First-principles data

compound & space group & system & method & remark & result \\
\hline
Zr₂Rh & I4/mcm, no. 140 & - & PBEsol+SOC & - & density of states within about 0.2 eV of the Fermi level 1.376 states/eV per atom \\
K₂AgCoF₆ & Fm3̄m, no. 225 & - & PBE & - & density of states within about 0.2 eV of the Fermi level 0.969 states/eV per atom; spin polarisation near the Fermi level -71.03 %; largest spin moment on one atom 2.781 μB \\
NbWSSe₃ & P3m1, no. 156 & +1% isotropic strain within the (0001) plane & GFN1-xTB (tight binding) & doubtful: it relaxed to a cell whose proportions differ from the given one's by over 8% & density of states within about 0.2 eV of the Fermi level 0.810 states/eV per atom; energy relative to the unstrained cell 1.965 meV/atom; mean in-plane stress, positive in tension 1.596 GPa \\
CoPtAl₂ & P4/mmm, no. 123 & +1% isotropic strain within the (001) plane & RPBE & - & density of states within about 0.2 eV of the Fermi level 0.325 states/eV per atom; mean Fermi velocity 6.881 10⁵ m/s; spin polarisation near the Fermi level 28.46 %; largest spin moment on one atom 0.766 μB \\
TlYCdN2 & Pmm2 & - & AM05 & - & density of states within about 0.2 eV of the Fermi level 0.042 states/eV per atom \\
ZrTa & P-3m1 & - & PBE & - & density of states within about 0.2 eV of the Fermi level 1.506 states/eV per atom; mean Fermi velocity 2.946 10⁵ m/s \\
ScVPSb & P6₃mc, no. 186 & pressure: 5 GPa & PW91 & doubtful & density of states within about 0.2 eV of the Fermi level 0.306 states/eV per atom \\
Heusler MnRu2Si & Fm-3m & - & RPBE & - & density of states within about 0.2 eV of the Fermi level 0.575 states/eV per atom; mean Fermi velocity 2.983 10⁵ m/s; spin polarisation near the Fermi level 95.81 %; largest spin moment on one atom 2.822 μB \\
SnSi₃C₂Ge₂ & Pm, no. 6 & +3.6% [001]/[010] shear strain & PBEsol & doubtful: the k-mesh, or the interpolation on it, may be too coarse & density of states within about 0.2 eV of the Fermi level 0.246 states/eV per atom \\
RhCu & P6̄m2, no. 187 & - & PBEsol & - & density of states within about 0.2 eV of the Fermi level 1.408 states/eV per atom; mean Fermi velocity 2.767 10⁵ m/s; spin polarisation near the Fermi level -9.11 %; largest spin moment on one atom 0.211 μB \\
antiperovskite Sc₃InB & - & - & LDA & - & density of states within about 0.2 eV of the Fermi level 1.134 states/eV per atom \\
ZrCl₃ & P6₃/mcm, no. 193 & - & PBE+D3(BJ) & doubtful & density of states within about 0.2 eV of the Fermi level 0.386 states/eV per atom \\